DFT results

When the AgPtMg₂ (110) surface (space group #123) (4.4 Å thick) is calculated with DFT-PBEsol, the theoretical band gap is 0.00 eV.
When the wurtzite zinc selenide (101̄0) surface (space group #186) (14.0 Å thick) is calculated with GLLB-SC, the theoretical band gap is 2.84 eV. In experiments on bulk ZnSe (wurtzite, P63mc), the band gap is 2.8 eV.